Calculated properties

With r2SCAN, we obtain for rhombohedral Li8NbO6 in R-3, rhombohedral (remark: doubtful) a density of states within about 0.4 eV of the Fermi energy of 0.303 states/eV per atom.
Calculations on orthorhombic Sr2Pt5Zn5 in Amm2, orthorhombic with r2SCAN+D3(BJ)+SOC yield a density of states within about 0.4 eV of the Fermi energy of 0.369 states/eV per atom.
With PW91, we obtain for trigonal Ti6C5N in P-3m1, trigonal a density of states within about 0.4 eV of the Fermi energy of 0.207 states/eV per atom.
Calculations on spinel tricobalt tetrasulfide (+1.6% [001] uniaxial strain) with PBE yield a density of states within about 0.4 eV of the Fermi energy of 0.670 states/eV per atom, a strain energy of 1.454 meV per atom and a longitudinal stress in uniaxial tension (+) or compression (−) of 2.242 GPa.
With PBE, we obtain for cubic nickel diarsenide a density of states within about 0.4 eV of the Fermi energy of 0.303 states/eV per atom, an arithmetic mean of the Voigt and Reuss shear moduli of 56.07 GPa, an E_Hill of 144.8 GPa, a C11 of 238.6 GPa, a C12 of 53.93 GPa and a C44 of 39.69 GPa.
Calculations on rhombohedral ZrTi6N7 in R-3m, rhombohedral with LAK yield a density of states within about 0.4 eV of the Fermi energy of 0.420 states/eV per atom.
With BLYP, we obtain for cubic Lu4PdCd in F-43m, cubic (same cell size and shape as Lu4NiCd) a density of states within about 0.4 eV of the Fermi energy of 0.815 states/eV per atom.
Calculations on monoclinic MoTiSe3Te in P2_1/m, monoclinic with revPBE yield a density of states within about 0.4 eV of the Fermi energy of 0.338 states/eV per atom.
With optB88-vdW, we obtain for monoclinic W2Ti2S3Se5 in Pm, monoclinic a density of states within about 0.4 eV of the Fermi energy of 0.570 states/eV per atom.
Calculations on trigonal AlPN2 in P3m1, trigonal (same cell size and shape as AlBN2) with LDA (remark: doubtful) yield a density of states within about 0.4 eV of the Fermi energy of 0.204 states/eV per atom.
With r2SCAN, we obtain for orthorhombic ZrTiN2 in Cmmm, orthorhombic (biaxially strained by -0.5% in the (010) plane) a density of states within about 0.4 eV of the Fermi energy of 0.379 states/eV per atom, a strain energy of 1.054 meV per atom and an average in-plane stress (σ_xx + σ_yy)/2 (tensile > 0) of -2.759 GPa.
Calculations on orthorhombic HfZr5Ti4Si6 in Amm2, orthorhombic with r2SCAN yield a density of states within about 0.4 eV of the Fermi energy of 0.539 states/eV per atom.